Computed values

With WC, we obtain for a (11-20)-oriented SrMgZn2Si2 surface (P-3m1) (film thickness 6.3 Å) a computed E_gap of 0.00 eV.
With HSE06 hybrid DFT, we obtain for a (100)-oriented Pd3In2Sb surface (Cmcm) (film thickness 12.2 Å) a computed E_gap of 0.00 eV.
Calculations on ordered W0.5Mo0.5Ge2 (Cmmm) with DFT-LDA yield a computed E_gap of 0.00 eV.
With HSE12+SOC, we obtain for an ultrathin sheet of HgPF6Br (P1) (2-layer slab) a computed E_gap of 1.49 eV.
Calculations on an ultrathin sheet of Hf4VS8Se2 (Cm) (2-layer slab) with HISS yield a computed E_gap of 1.27 eV.
With HSE06 hybrid DFT, we obtain for a (110)-oriented Sc2VC2 surface (C2/c) (film thickness 9.1 Å) a computed E_gap of 0.00 eV.
Calculations on a film, in (110) orientation, of WIr2Ga (thickness: approx. 10 Å) with r2SCAN meta-GGA yield a computed E_gap of 0.00 eV.
Calculations on a (11-20)-oriented Nb3PdS6 surface (R-3) (film thickness 11.6 Å) with HSE06 hybrid DFT yield a computed E_gap of 0.00 eV.
With DFT (PBEsol), we obtain for ZrCd3 (Pm-3m) a computed E_gap of 0.00 eV.
Calculations on the (001) surface of Ni4CuSe8 (F-43m) (9.9 Å film) with vdW-DF3-opt2 yield a computed E_gap of 0.00 eV.
Calculations on MgFeNi2C (P4/mmm) with rev-vdW-DF2 yield a computed E_gap of 0.00 eV.
With rMS-RPBEl, we obtain for a (010)-oriented ordered Mg0.2Cd0.6Hg0.2Te surface (Cm) (film thickness 6.9 Å) a computed E_gap of 1.71 eV.